First-principles data

compound  space group  functional  remark  result
strontium gallium nitride Sr₃GaN₃  P6₃/m, no. 176  HSEsol  -  total magnetic moment per atom 0.0 μB/atom
chromium vanadium oxide CrVO₃  R3c, no. 161  r²SCAN+U  the magnetic order is undecided  maximum local magnetic moment 2.39 Bohr magnetons; saturation magnetic polarisation Js 0.00 T; energetic preference for ferromagnetism over the lowest-lying alternative ordering -29 meV per magnetic atom